According to r2SCAN+SOC, C14H10N4O4 (P-1, no. 2) has a hole-band spin splitting of 0.00 meV, a valence-band spin-splitting coefficient α of 0.00 eV Å, a CB spin splitting of 0.00 meV and a conduction-band spin-splitting coefficient α of 0.00 eV Å.
According to r2SCAN+SOC, C14H15ClN2O (P-1, no. 2) has a hole-band spin splitting of 0.00 meV, a valence-band spin-splitting coefficient α of 0.00 eV Å, a CB spin splitting of 0.00 meV and a conduction-band spin-splitting coefficient α of 0.00 eV Å.
At the r2SCAN+SOC level, C13H9FO3 (P-1, no. 2) shows a hole-band spin splitting of 0.00 meV, a valence-band spin-splitting coefficient α of 0.00 eV Å, a CB spin splitting of 0.00 meV and a conduction-band spin-splitting coefficient α of 0.00 eV Å.
According to r2SCAN+SOC, SrCaNF (R3m) has a hole-band spin splitting of 1 meV and a CB spin splitting of 0.00 meV.
According to r2SCAN+SOC, Na2PdCr2O8 (P-1) has a hole-band spin splitting of 0.00 meV, a valence-band spin-splitting coefficient α of 0.00 eV Å, a CB spin splitting of 0.00 meV and a conduction-band spin-splitting coefficient α of 0.00 eV Å.
At the r2SCAN+SOC level, Rb3LiMg2Cl8 (rubidium lithium magnesium chloride) (P-3m1, no. 164) shows a hole-band spin splitting of 0.00 meV, a valence-band spin-splitting coefficient α of 0.00 eV Å, a CB spin splitting of 0.00 meV and a conduction-band spin-splitting coefficient α of 0.00 eV Å.
According to r2SCAN+SOC, Ga3AsTeSe2 (Cm, no. 8) has a hole-band spin splitting of 0.00 meV, a valence-band spin-splitting coefficient α of 0.27 eV Å, a CB spin splitting of 0.00 meV and a conduction-band spin-splitting coefficient α of 0.24 eV Å.
At the r2SCAN+SOC level, C34H26 (P-1, no. 2) shows a hole-band spin splitting of 0.00 meV, a valence-band spin-splitting coefficient α of 0.00 eV Å, a CB spin splitting of 0.00 meV and a conduction-band spin-splitting coefficient α of 0.00 eV Å.